Computed values

Crystal & Case & Method & Remark & Result \\
\hline
amorphous 5:1:3 indium-gallium-zinc oxide & In atom (with a share of the trapped electrons; neighbours O at 2.19, 2.20 and 2.21 Å; nearest metal Zn at 2.75 Å; 4.07 Å from the defect) at interstitial H (charge -1; as a hydroxyl; nearest metals Zn at 2.6 Å, In at 2.6 Å, Ga at 2.6 Å, Zn at 2.6 Å and Ga at 2.7 Å) & r2SCAN meta-GGA & such values missed their lab check, which had only other elements; a learned potential made the glass; it may ionize in a larger cell; metals trap two of the electrons, and in HSE06 such forms are almost never as stable as charge +1; includes a lasting rearrangement of the glass & ¹¹⁵In quadrupolar coupling constant C_Q -364 MHz; EFG tensor asymmetry 0.40 \\
amorphous In-Ga-Zn oxide (In:Ga:Zn = 3:2:1) & In atom (bonded to 6 O at 2.08 to 2.65 Å), defect-free, quenched sample 6 & r²SCAN with semicore states & such values missed their lab check, which had only other elements; a learned potential made the glass; the sign means little, as η is near 1 & ¹¹⁵In quadrupolar coupling constant C_Q 163 MHz \\
amorphous 2:1:3 indium-gallium-zinc oxide & In atom (bonded to 5 O; to 6 O without the defect; 2.49 Å from the defect) at an O vacancy holding two H (charge +2; as one H on metal and a hydroxyl; the missing O was bonded to 4 In; nearest metals In at 2.2 Å, In at 2.2 Å, In at 2.5 Å, Zn at 3.0 Å and In at 3.1 Å) & LAK on r²SCAN geometries & such values missed their lab check, which had only other elements; a learned potential made the glass; includes a lasting rearrangement of the glass & ¹¹⁵In quadrupolar coupling constant C_Q 267 MHz \\
amorphous In-Ga-Zn oxide (In:Ga:Zn = 1:1:2) & In atom (bonded to 4 O; 3.64 Å from the defect) at an O vacancy (charge 0; the missing O was bonded to 2 Ga and 1 Zn; nearest metals Zn at 1.5 Å, Ga at 1.8 Å, Ga at 2.1 Å, Zn at 3.1 Å and Zn at 3.3 Å) & LAK on r²SCAN geometries & such values missed their lab check, which had only other elements; a learned potential made the glass; includes a lasting rearrangement of the glass; the sign means little, as η is near 1 & ¹¹⁵In quadrupolar coupling constant C_Q -199 MHz \\
amorphous In-Ga oxide (In:Ga = 3:1) & In atom (bonded to 5 O and 1 H; to 6 O without the defect; 2.34 Å from the defect) at an O vacancy holding one H (charge -1; as H on metal; the missing O was bonded to 4 In; nearest metals In at 2.0 Å, In at 2.3 Å, In at 2.3 Å, In at 2.3 Å and In at 3.6 Å) & HSE06 on r²SCAN geometries & such values missed their lab check, which had only other elements; a learned potential made the glass; it may ionize in a larger cell; metals trap two of the electrons, and in HSE06 such forms are almost never as stable as charge +1 & ¹¹⁵In quadrupolar coupling constant C_Q 209 MHz \\
amorphous ternary oxide containing indium and gallium in a mole ratio of 1 to 2 & In atom (bonded to 6 O; 2.88 Å from the defect) at interstitial H (charge +1; as a hydroxyl; nearest metals Ga at 2.3 Å, In at 2.4 Å, In at 2.6 Å, Ga at 2.7 Å and In at 2.9 Å) & HSE06 on r²SCAN geometries & such values missed their lab check, which had only other elements; a learned potential made the glass & ¹¹⁵In quadrupolar coupling constant C_Q -110 MHz \\
amorphous ternary oxide containing indium and zinc in a mole ratio of 5 to 1 & In atom (bonded to 5 O; 2.57 Å from the defect) at an O vacancy (charge +2; the missing O was bonded to 3 In and 1 Zn; nearest metals Zn at 2.1 Å, In at 2.4 Å, In at 2.5 Å, In at 2.6 Å and In at 3.1 Å) & r2SCAN meta-GGA & such values missed their lab check, which had only other elements; a learned potential made the glass; the sign means little, as η is near 1 & ¹¹⁵In quadrupolar coupling constant C_Q 167 MHz; EFG tensor asymmetry 0.95 \\
amorphous ternary oxide containing indium and zinc in a mole ratio of 2 to 1 & In atom (bonded to 6 O at 2.07 to 2.42 Å), quenched, defect-free, sample ID 8 & LAK on r²SCAN geometries & such values missed their lab check, which had only other elements; a learned potential made the glass & ¹¹⁵In quadrupolar coupling constant C_Q 166 MHz \\